Computed values

chlorine on W sites in the tetragonal WSi2(110) / Ti-terminated TiN(111) coincidence interface, optimal segregation site, A = 0.71 nm² per solute, coincidence lattice of 4:9 surface meshes, azimuthal rotation 0.2°, TiN strained by 1.2% and 0.4%
functional: r2SCAN
remark: an idealized interface, with no sites tried inside the TiN
shortest Cl-Si distance from the solute: 2.29 Å
shortest Cl-Ti distance from the solute: 2.32 Å
Bader charge of the Cl solute: -0.93 e
Hirshfeld magnetic moment of the Cl solute: 0.00 μB
Voronoi volume of the Cl solute: 15.5 Å³